DFT results

Crystal; Space group; Functional; Energy of mixing from In2GaPBi2 and In2AlPBi2 in the I-4m2 structure [meV/atom]
In₄AlGaP₂Bi₄; C222; GGA-PBEsol; 0.867